Computed values

ωB97X-D3(BJ) predicts that gaseous Y(EtCp)3⁻ (doublet, anion of: tris(ethylcyclopentadienyl)yttrium) (remark: more diffuse functions might bind the anion more) has a stockholder (Hirshfeld) charge on Y of 0.39 e, a Hirshfeld charge on each ethylcyclopentadienyl ligand of -0.46 e, an integrated spin density on the Y atom (Hirshfeld partitioning) of 0.57 and a Hirshfeld spin population on each ethylcyclopentadienyl ligand of 0.14.

RPBE + Boltzmann transport with electron-phonon scattering predicts that LiRhAl2 (Fm-3m) (remark: the same calculation in r2SCAN missed its lab check on Hall coefficients for a constant mean free path) has a low-field Hall coefficient R_0 at T = 295 K of 0.711 ×10⁻¹⁰ m³/C and a phonon-limited μ_H(295 K) of 7.7 cm²/Vs.

r2SCAN-D4//ωB97X-D3(BJ) gives gaseous ReO (name: rhenium monoxide) (remark: the doublet is spin-contaminated, so the true gap may differ much; a ground state's spin is unsure; lacks the spin-orbit correction) a relative electronic energy of the doublet state (quartet = 0) of -0.04 eV.

DFT-r2SCAN gives a Si vacancy (V_Si) near the interface of a coherent Si0.75Ge0.25 film on Si(001) (7.6 Å into the Si0.75Ge0.25 from interface 1, at a site bonded to 1 Ge + 3 Si, Fermi level at the VBM of Si0.75Ge0.25, against Si) (remark: one site in one model; not checked against measurements) a formation energy (q = +2) of 4.01 eV, a formation energy (q = +1) of 3.76 eV, a formation energy (q = 0) of 3.56 eV, a formation energy (q = -1) of 3.90 eV and a formation energy (q = -2) of 4.44 eV.

r2SCAN+rVV10 predicts that a free-standing Hf0.5Zr0.5O2 slab (parent phase: polar orthorhombic Pca21, orientation: (111), cation layers: 5) ([001] polar axis, layer-by-layer Hf/Zr ordering, peroxide-type O adsorption on both faces (4 added O per face per 45 Å²)) (remark: not checked against measurements; rough) has a ΔE(S→T) of 3.7 eV.

ωB97M-V//r2SCAN+rVV10 predicts that the reaction Ni* + NH3(g) → Ni(NH3)* at the added Ni atom (originally bonded to 4 Cl) on (10-14) NiCl2 with one additional NiCl2 unit (cell area 1.44 nm²) (remark: not checked against measurements) has an energy change on ligand uptake of -1.76 eV.

PBE0-D3(BJ)/SMD//B3LYP-D4 with 12 explicit outer waters gives the displacement of one H2O from aqueous [Co(H2O)6]³⁺ by SO4²⁻ to form [Co(SO4)(H2O)5]⁺ (ligand, in any protonation state: sulfate) (remark: the same calculation in ωB97M-V/SMD missed its lab check; the method's mean absolute error on like measurements is 2.2 log units) a base-10 logarithm of the binding constant K at 25 °C of 8.9.

a collision-limit estimate on ωB97M-V//PBE0-D3(BJ) predicts that the gas-phase reaction Zr(OtBu)4 → Zr(OtBu)3 + OtBu (remark: not checked against measurements) has a log10(k∞,max/s⁻¹) at 200 °C of -33.9, a log10(k∞,max/s⁻¹) at 300 °C of -24.5 and a log10(k∞,max/s⁻¹) at 400 °C of -17.9.

r2SCAN with spin–orbit coupling + Boltzmann transport with a constant relaxation time predicts that Zr4NiP (P4/mcc) (DFT-r2SCAN optimised crystal structure) (remark: the same calculation in r2SCAN missed its lab check on Hall coefficients for a constant mean free path) has a weak-field ordinary Hall coefficient at 295 K with the magnetic field along the a axis of 2.92 ×10⁻¹⁰ m³/C, a low-field ordinary R_H (295 K, H ∥ c) of -3.60 ×10⁻¹⁰ m³/C and a low-field ordinary Hall constant at 295 K, averaged over field directions (positive if hole-like) of 0.743 ×10⁻¹⁰ m³/C.

DFT-r2SCAN predicts that an O atom (bonded to 1 In and 2 Ga; 2.71 Å from the defect) at interstitial H (charge +1; as a hydroxyl; nearest metals Ga at 2.3 Å, Ga at 2.4 Å, Ga at 2.5 Å, Ga at 2.8 Å and Ga at 3.4 Å) in amorphous In-Ga oxide (In:Ga = 1:5) (remark: such values missed their lab check; a learned potential made the glass; includes a lasting rearrangement of the glass) has a ¹⁷O C_Q of 4.67 MHz and an asymmetry η_Q of the quadrupole coupling tensor of 0.34.

optB88-vdW//rev-vdW-DF2 predicts that the reaction CH2CN* + O* → CHCN* + OH* on Cu(111) (remark: not checked against measurements) has a reaction energy for separately adsorbed reactants and products of 0.12 eV.

DFT-PBEsol gives lutetium-doped ZrO2 in the polar Pca2_1 phase, Lu on 18.8% of cation sites with compensating V_O on 4.69% of O sites (unstressed, one Zr26Lu6O61 special quasi-random structure, single-domain, long axis labelled 1, positive 3 along the polarization relative to the fluorite parent phase) (remark: not checked against measurements; the polar phase is strongly distorted) an elastic modulus C11 of 307 GPa, an elastic modulus C22 of 377 GPa, an elastic modulus C33 of 353 GPa, an elastic modulus C23 of 127 GPa, an elastic modulus C13 of 86 GPa and an elastic modulus C12 of 129 GPa.

ωB97M-V//PBE0-D3(BJ) predicts that gaseous CoCp(CO)(OH2) (remark: a ground state's spin is unsure) has an energy of the broken-symmetry singlet relative to the triplet of 37.1 kJ mol⁻¹.

r2SCAN+rVV10 gives a short-circuited Ir(001)/PbTiO3(001)/Ir(001) capacitor with a tetragonal P4mm film (17 cation planes thick, ending in PbO, fcc Ir strained to fit the film, abrupt single-domain model, planes counted from the interface that the polarization points away from) (remark: not checked against measurements) a cation–anion polar displacement along the film normal in cation plane 1 of 0.57 Å, a cation–anion polar displacement along the film normal in cation plane 2 of 0.34 Å, a cation–anion polar displacement along the film normal in cation plane 3 of 0.50 Å, a cation–anion polar displacement along the film normal in cation plane 4 of 0.36 Å, a cation–anion polar displacement along the film normal in cation plane 5 of 0.50 Å and a cation–anion polar displacement along the film normal in cation plane 6 of 0.36 Å.

ωB97X-D3(BJ) gives the reactant complex of the gas-phase ligand exchange Ni(CH2CHCH2)Cp + AlH3 → NiHCp + AlH2(CH2CHCH2) (multiplicity = 1) a r(Al–C) for the bond made in the reaction of 3.60 Å and a Mayer bond order for the aluminum–carbon bond established in the course of the reaction of 0.00.

DFT-r2SCAN predicts that germanium (Fd-3m) (stretched along [111] with all other stress components relaxed to a constant 8 GPa hydrostatic pressure, stress and strain in excess of their hydrostatic values) has a lateral strain in the [1-10] direction at 15% elongation of -2.3 %, a lateral strain in the [1-10] direction at 17.5% elongation of -2.9 %, a lateral strain in the [1-10] direction at 20% elongation of -3.4 %, a lateral strain in the [1-10] direction at 22.5% elongation of -3.9 % and a lateral strain in the [1-10] direction at 25% elongation of -4.7 %.

DFT-HSE06 predicts that a single Al atom adsorbed on a suspended 2H-MoS2 monolayer (remark: such sites, shapes and spins missed their lab check) has a height of the Al atom above the outermost atomic plane (q = 0) of 1.82 Å and a net Bader charge of Al in the 0 charge state of 0.97 e.

harmonic transition-state theory on rev-vdW-DF2 predicts that the reaction Ti(CH3CH(CH3)OH)N* → TiN* + CH3CH(CH3)OH* on N/Ti-terminated TiN(100) (remark: this method missed its lab check on barriers) has a decadic logarithm of the forward rate coefficient in s⁻¹ at 200 °C of 7.4, a decadic logarithm of the forward rate coefficient in s⁻¹ at 300 °C of 8.3, a decadic logarithm of the forward rate coefficient in s⁻¹ at 400 °C of 8.8 and a base-10 logarithm of the per-site reverse rate constant in s⁻¹ at 300 °C and unit coverages of 12.0.

HSE06 (partly with r2SCAN force constants) + T-matrix and Boltzmann transport gives substitutional K on the Si site in 3C-silicon carbide (F-43m) (charge state +1, 2 unpaired electrons, free-carrier scattering neglected, defect concentration 1 × 10²⁰ cm⁻³) (remark: the same calculation in r2SCAN missed its lab check on dopants that give free carriers; the defect's scattering is probably a little low; leaves out scattering by the defect's spin or reorientation; may not be converged in the phonon mesh) a lattice thermal conductivity κ_L at 300 K for a boundary mean free path of 20 nm of 29.6 W/mK, a lattice thermal conductivity κ_L at 300 K for a boundary mean free path of 100 nm of 63.2 W/mK and a lattice thermal conductivity κ_L at 300 K for a boundary mean free path of 1000 nm of 102 W/mK.

a mean-field microkinetic model on r2SCAN+rVV10//rev-vdW-DF2 (worse than guessing on published processes) predicts that thermal ALD of TiAl on Al-terminated γ-TiAl(110) from TiCpCl3, then Al(N(CH3)2)3, then H2 (doses: 10 Pa for 2 s then 100 Pa for 10 s then 100 Pa for 10 s, with 5 s purges) (remark: this model missed its lab check; the model has no sink for the precursor's carbon, so any that stays limits growth; saturation is unsure, as dense layers rebuild the surface; the slab's lower magnetic state isn't used; no growth of TiAl, with solid TiC favoured; that may be false, as this functional puts deposition too far uphill) has a net Al atom uptake per ALD cycle at 100 °C of 0.00 atoms/nm², a net Ti atom uptake per ALD cycle at 100 °C of 0.00 atoms/nm², a net Al atom uptake per ALD cycle at 200 °C of 0.00 atoms/nm², a net Ti atom uptake per ALD cycle at 200 °C of 0.00 atoms/nm², a net Al atom uptake per ALD cycle at 400 °C of 0.00 atoms/nm² and a net Ti atom uptake per ALD cycle at 400 °C of 0.00 atoms/nm².

PBE0-D3(BJ)//ωB97X-D3(BJ) gives the gas-phase dissociative ionization e⁻ + Si(NMe2)2 → Si(NMe2) + NMe2⁺ + 2 e⁻ (remark: not checked against measurements; a ground state's spin is unsure; the ion is taken intact, though it has a lower isomer) a reaction threshold energy from thermochemistry at 0 K of 12.06 eV.

harmonic transition-state theory on RPBE//rev-vdW-DF2 predicts that the formation of cyclo[CCHCHCHCH]* and H* from a chemisorbed Cp ligand on Ir(111) has a decadic logarithm of the forward rate coefficient in s⁻¹ at 200 °C of 2.2, a decadic logarithm of the forward rate coefficient in s⁻¹ at 300 °C of 4.2, a decadic logarithm of the forward rate coefficient in s⁻¹ at 400 °C of 5.6 and a base-10 logarithm of the per-site reverse rate constant in s⁻¹ at 300 °C and unit coverages of 8.8.

harmonic transition-state theory on rev-vdW-DF2 predicts that the elementary step Rh(CH2CHCH2)* → Rh(CH2CCH2)* + H* on the Si-terminated (011) surface of MnP-type RhSi (axes b < a < c) (remark: this method missed its lab check on barriers; the barrier may be too low, as DFT didn't follow the whole path) has a decadic logarithm of the forward rate coefficient in s⁻¹ at 200 °C of -0.6, a decadic logarithm of the forward rate coefficient in s⁻¹ at 300 °C of 2.0, a decadic logarithm of the forward rate coefficient in s⁻¹ at 400 °C of 3.8 and a base-10 logarithm of the per-site reverse rate constant in s⁻¹ at 300 °C and unit coverages of 7.9.

r2SCAN+rVV10 gives a short-circuited Pt(001)/BaTiO3(001)/Pt(001) capacitor with a tetragonal P4mm film (17 cation layers, TiO2-terminated, -2% biaxial strain, fcc Pt strained to match the film, abrupt interfaces, single domain) (remark: not checked against measurements; carriers spilled into the film in r2SCAN+rVV10, so barriers and fields reflect a pinned band edge, not the interface) an out-of-plane zero-field polarization of the structure at the film center of 39.4 μC/cm2.